1. MnZnCo2Se4 (manganese zinc cobalt selenide) (space group No. 111): HSE largest atomic spin magnetic moment 4.436 μB, enthalpy of mixing ΔH_mix from the P-43m end members MnCo3Se4 and MnZn3Se4 -4.735 meV/atom